formula  space group  case  method  remark  result
a-InGaZnO₄ (cooling rate 3 K/ps)  -  O atom (bonded to 2 In, 1 Ga and 1 Zn at 1.95 to 2.29 Å), quenched structure 7, no defects  r2SCAN  such values missed their lab check; a learned potential made the glass  ¹⁷O NMR quadrupolar coupling parameter C_Q -1.87 MHz; asymmetry parameter η of the electric field gradient tensor 0.50
Al2O3 on Al0.25Ga0.75N(0001)  -  O atom (bonded to 3 Al at 1.71 to 1.87 Å; 2.9 Å from the defect's centre; 5.1 Å into the amorphous Al2O3 from the interface at the Ga face (0001) of Al0.25Ga0.75N) at an O vacancy (charge +2; 4.8 Å into the amorphous Al2O3 from the interface at the Ga face (0001) of Al0.25Ga0.75N) in a stack  PBEsol ΔSCF on HSE06 geometries  atoms' shifts narrowly missed their lab check; one small model of the interface; the glass has partly ordered; includes a wider rearrangement of the stack  O 1s XPS peak shift toward higher binding energy from the average position inside the amorphous Al₂O₃ before the defect is introduced 0.10 eV; initial-state O 1s CLS vs. the mean line of the defect-free a-Al₂O₃ interior -0.09 eV; final-state relaxation component of the oxygen 1s photoemission shift from the average line inside the amorphous Al₂O₃ before the defect is introduced 0.19 eV
3C-silicon carbide  #216  Bi replacing Si (Bi_Si), 1E20 defects/cc, defect charge +1, free-carrier scattering off  HSE06 (partly with r²SCAN force constants) + T-matrix and Boltzmann transport  the same calculation in r2SCAN missed its lab check on dopants that give free carriers; the defect's scattering is probably a little low; from a small supercell, whose images affect the defect strongly  lattice thermal conductivity at 300 K with a boundary scattering length of 20 nm 31.8 W/m-K; lattice thermal conductivity at 300 K with a boundary scattering length of 100 nm 71.0 W/m-K; lattice thermal conductivity at 300 K with a boundary scattering length of 1000 nm 109 W/m-K
initially bare bixbyite In2O3(111), after replacing 6.8 O per nm² by 2 Br each  -  reaction O(surface) + 2 HBr(g) → 2 Br(surface) + H2O(g), 1.78 nm² cell  rev-vdW-DF2//r²SCAN+rVV10  not checked against measurements; a rebuilt layer, which a real surface needn't reach  mean energy of reaction for building up this coverage from zero -1.69 eV; incremental reaction energy, averaged from 5.1 per nm² up to this coverage -1.01 eV
Si (Fd-3m) with Te on 1.85% of the Si sites (9.2×10²⁰ cm⁻³)  -  periodic array of neutral dopants, at the undoped r2SCAN lattice, no spin-orbit coupling  r2SCAN  the same calculation in HSE06 missed its lab check  electron optical mass (pristine host, rigid-band model, same carrier concentration) 0.370 mₑ; unscreened plasma frequency ħω_p (rigid-band model of the undoped host, same electron density) 2.62 eV
a-In–Ga–Zn–O with cation ratio In:Ga:Zn = 2:2:1  -  In atom (bonded to 6 O; to 5 O without the defect; 2.41 Å from the defect) at interstitial H (charge +1; as a hydroxyl; nearest metals In at 2.4 Å, In at 2.6 Å, Ga at 2.7 Å, In at 3.1 Å and In at 3.3 Å)  r2SCAN  not checked against measurements; a learned potential made the glass; includes a lasting rearrangement of the glass; without the cell's charged background, about 0.2 eV higher per unit of positive charge; with the core hole its sign may differ  In 1s binding energy shift without final-state effects, relative to the In average in the defect-free film 0.03 eV; initial-state In 1s core-level binding energy shift relative to the same atom in the defect-free structure 0.01 eV
initially unpassivated nickel (111) surface with chlorine adsorbed to an areal density of 1.6 atoms/nm²  -  surface area of 0.62 nm² per cell  rev-vdW-DF2//r²SCAN+rVV10  r2SCAN+rVV10 missed its lab check on level shifts  work function 5.30 eV; work function change relative to the unmodified surface -0.05 eV
gas-phase reaction ZrCl3(NEt2) → ZrCl3(NHEt) + C2H4  -  -  transition-state theory on ωB97M-V//PBE0-D3(BJ)  not checked against measurements  log10 of the high-pressure-limit unimolecular rate constant k∞ in s⁻¹ at 200 °C -20.7; log10 of the high-pressure-limit unimolecular rate constant k∞ in s⁻¹ at 300 °C -14.7; log10 of the high-pressure-limit unimolecular rate constant k∞ in s⁻¹ at 400 °C -10.4
cubic AlPt  #198  freestanding [111]-oriented nanowire, 0.59 nm in diameter,, 16 atoms/cell, cell formula Al₈Pt₈, 300 K, I ∥ wire axis  PBEsol on rescaled r²SCAN geometries  not checked against measurements; partly reconstructed from the ideal cut  ballistic conductance Gb 1.16 G₀; Sharvin conductance per unit area 0.328 ×10¹⁵ S/m²; ballistic conductance per area normalized to the bulk value 1.57; bulk-normalized conductivity (CRTA, same τ as bulk) 0.814
Ru(0001) (clean surface)  -  surface Ru atom (bonded to 9 Ru, and to 2 C of the adsorbate; 0.1 Å above the adsorbate-free surface's top heavy atom) beside intact adsorbed hexafluorobutadiene, surface concentration Γ = 0.99 nm⁻²  r²SCAN+rVV10  -  shortest Ru–Ru bond length 2.68 Å; longest Ru–Ru bond 2.76 Å; minimum Ru–C bond distance to the adsorbed species 2.07 Å; distance from Ru to its farthest bonded C neighbour in the adsorbate 2.14 Å
GaN capped with SiO₂ on its polar surfaces  -  Ga dangling bond (backed by three N) with added H (charge +2; 1.1 Å into the amorphous SiO2 from the interface at the Ga face (0001) of GaN; nearest its centre are O at 1.9 Å, Ga at 2.3 Å and H at 2.3 Å) in a stack  PBEsol on HSE06 geometries  atoms' shifts narrowly missed their lab check; one small model of the interface; the passivant doesn't stay bonded at the defect; a bond of the stack has broken; the defect has rebonded away from its first site  initial-state shift in the 1s binding energy of one oxygen atom caused by the defect centered 1.9 Å away 3.90 eV; initial-state shift in the 2p binding energy of one gallium atom caused by the defect centered 2.3 Å away 2.11 eV; initial-state shift in the 1s binding energy of one oxygen atom caused by the defect centered 2.4 Å away 1.50 eV; initial-state shift in the 2p binding energy of one silicon atom caused by the defect centered 2.6 Å away 1.83 eV; initial-state shift in the 2p binding energy of one silicon atom caused by the defect centered 2.7 Å away 1.82 eV; initial-state shift in the 1s binding energy of one oxygen atom caused by the defect centered 2.7 Å away 1.48 eV
Al(CH₃)₂Cl₂* + Ti(CH₃)Cl₂* ⟶ Ti(CH₃)₂Cl₂* + Al(CH₃)Cl₂* step at the Al-terminated γ-TiAl (110) slab  -  -  r²SCAN+rVV10//rev-vdW-DF2  the same calculation in rev-vdW-DF2 missed its lab check; the energy of spin polarization is rev-vdW-DF2's; only an estimate, as no saddle converged; the slab's lower magnetic state isn't used  activation energy Ea (reference: reactants adsorbed separately) 0.74 eV
D513 Ni2Al3(11-20) with one adsorbed F atom per cell  -  surface unit cell of area 135 Å²  PBEsol + Boltzmann transport  the same calculation in r2SCAN missed its lab check on pure metals  surface diffuseness 1 − p (0 = fully specular) 0.261; surface-scattering contribution to the resistivity–thickness product per surface, thick-film limit, averaged over current directions 7.26 μΩ cm nm; thickness-normalised excess resistivity Δρ·d for one surface of a thick film, current in the [0001] direction 7.88 μΩ cm nm; thickness-normalised excess resistivity Δρ·d for one surface of a thick film, current in the [11̄00] direction 6.64 μΩ cm nm; diffuse-scattering cross-section of a single defect 20.4 Å²; surface-defect resistivity increase times thickness, referred to the clean surface, per 1 nm⁻² of defects 5.67 μΩ cm nm
bare (010) face of alpha-phase MoO₃  -  ligand transfer O* + CF4 → O-CF3* + F*, which hands F to a top Mo atom (originally bonded to 6 O), surface area of 1.29 nm² per cell  r²SCAN+rVV10  the slab may be too thin  net Bader charge on the reacting Mo atom at the saddle point 2.84 e; net Bader charge on the reacting O atom at the saddle point -0.80 e; net Bader charge on the reacting C atom at the saddle point 2.58 e; net Bader charge on the reacting F atom at the saddle point -0.66 e
zinc-blende GaP  F-43m  interstitial As  DD-RSH-CAM  a lower state may be missing; this method missed its lab check  ε(0/-1) − Ev 1.37 eV; Ec − ε(0/-1) 0.94 eV
gas-phase dissociative electron attachment e⁻ + Mg(NH2)(NEtMe) → Mg(NH2) + NEtMe⁻  -  -  ωB97M-V//ωB97X-D3(BJ)  not checked against measurements  thermochemical threshold Eth(0 K) 2.45 eV